Computed values

- Cs2Li4UO6 (P-3m1): r²SCAN volume 14.8 Å³/atom